First-principles data

AuY2Zn5 [Cmcm]
functional: r2SCAN
absorption of a small sphere in water (400 to 700 nm): 25 μm²/μm³
absorption of a small sphere in water (700 to 1350 nm): 3.5 μm²/μm³